DFT results

r2SCAN+rVV10 predicts that Mg2TiO3(SeO3) (R-3) (no spin) has an energy of formation of -2.54 eV per atom.
r²SCAN gives monoclinic Y2MoN3 (P21/m, #11) an energy of formation of -1.47 eV per atom.
GGA-PBEsol gives rhombohedral Mg3NiPd12B2 (R3m, #160) an energy of formation of -0.46 eV per atom.
r²SCAN gives Co2NiGa4 (I4/mmm) an energy of formation of -0.22 eV per atom.
HSE gives orthorhombic InAl2As3 (Imm2, #44) an energy of formation of -0.52 eV per atom.
Measurements on CaF2 (fluorite, Fm-3m) find a formation enthalpy of -1228 kJ/mol, or -4.2425 eV/atom (298.15 K). r²SCAN gives tetragonal calcium difluoride (I4/mmm, #139) an energy of formation of -3.86 eV per atom.
r²SCAN predicts that rhombohedral BaGe2O4 (R-3, #148) has an energy of formation of -2.05 eV per atom.
r2SCAN+U gives MnAlF7 (C2) an energy of formation of -3.06 eV per atom.
r²SCAN gives orthorhombic Be9BO9N (Pmm2, #25) an energy of formation of -2.75 eV per atom.
r2SCANh gives Cs3Bi2Cu3S6 (C2/m) an energy of formation of -0.79 eV per atom.
r²SCAN predicts that trigonal Mn11Pb2As6 (P-3m1, #164) has an energy of formation of -0.28 eV per atom.
r²SCAN gives orthorhombic Nb8Fe7IrSb8 (Imm2, #44) an energy of formation of -0.07 eV per atom.
r²SCAN predicts that orthorhombic TaPt2B (Cmcm, #63) (no spin) has an energy of formation of -0.58 eV per atom.
r²SCAN predicts that orthorhombic VCo3Be2 (Cmcm, #63) has an energy of formation of -0.20 eV per atom.
r2SCAN+rVV10 gives cubic GaGe (F-43m, #216) (no spin) an energy of formation of 0.19 eV per atom.
r2SCAN+rVV10 gives Pt2TiSiS6 (C2/m) an energy of formation of -0.85 eV per atom.